Crystal  Space group  System  experiment  Method  Result
beta-GaN  -  -2.4% biaxial strain in the (001) plane  unstrained GaN (zinc blende, F-43m): electronic permittivity = 5.35 (single crystal, 300 K)  PBE+D3(BJ)-ATM  lowest Γ-point phonon frequency excluding acoustic modes (imaginary reported as negative) 542.2 cm^-1; direction-averaged optical dielectric constant 5.905
SiGe  P3m1  +1% biaxial strain in the (0001) plane  -  Tersoff (force field)  lowest Γ-point phonon frequency excluding acoustic modes (imaginary reported as negative) 76.66 cm^-1
Pb2ZrSnO6  No. 123  -  -  SevenNet-0 (machine-learned potential)  lowest Γ-point phonon frequency excluding acoustic modes (imaginary reported as negative) -161.2 cm^-1
ordered ZnSe0.5Te0.5  No. 115  +2% uniaxial strain along [110], other dimensions held  -  Stillinger-Weber (force field)  lowest Γ-point phonon frequency excluding acoustic modes (imaginary reported as negative) 107.2 cm^-1